1. CoAg (R-3m), +1.5% uniaxial strain along [0001]: EAM (force field) strain energy per atom 1.960 meV/atom, uniaxial stress σ (positive in tension) 2.930 GPa
2. CdSnSe2 (P4mm, no. 99): r2SCAN+rVV10 N(E) within ~0.2 eV of EF 0.147 states/eV per atom